crystal	space group	case	functional	remark	result
SnGeSi2O8	P3, trigonal	at 4 GPa	r2SCAN	-	mean electron mass 0.56 electron masses
WVSi4	Cmmm, orthorhombic	-	PET-OMAD-S (machine-learned potential)	without LO-TO splitting	top optical phonon 422 cm⁻¹
Sn2Ge2SSe3	Pm, monoclinic	+3% biaxial strain in the (001) plane	r2SCAN+rVV10	-	computed smallest direct gap 1.327 eV
ordered Hf0.75Ti0.25O2	I-42m, tetragonal	-	PBE	-	energy of formation -3.31 eV per atom
C15 SrRh2	-	-	revPBE	-	volume 20.0 Å³ per atom
VRu2TaO8	Cmm2, orthorhombic	on the lattice of VNb2TaO8	r2SCAN	-	net moment 0.16 μB per atom
CdZnSnO4	Pmma, orthorhombic	-1.5% uniaxial strain along [001]	PBEsol	-	mean electron mass 0.16 electron masses
YPt2Ga2	I4/mmm, tetragonal	-1.5% biaxial strain in the (110) plane	PBE	-	lattice constant a 4.180 Å; lattice constant c 10.60 Å; density 11.10 g/cm³; mean distance to the nearest neighbour 2.628 Å; shortest distance from Y to its first shell of neighbours 3.141 Å; longest distance from Y to its first shell of neighbours 3.376 Å
In2AlP3	I-4m2, tetragonal	-	GW (G0W0 from PBE)	-	computed smallest direct gap 1.785 eV
B5P3As2	R3m, rhombohedral	+1.5% uniaxial strain along [0001]	PBEsol	-	computed smallest direct gap 2.567 eV
BaSrMn2O6	P4/mmm	on the lattice of BaSrTa2O6	rSCAN	-	density of states at the Fermi level 0.358 states/eV per atom; spin polarisation near the Fermi level -32.98 %; largest spin moment on one atom 3.175 μB
ordered Mg0.6Zn0.4O	Immm, orthorhombic	-	PBE	-	energy of formation -2.12 eV per atom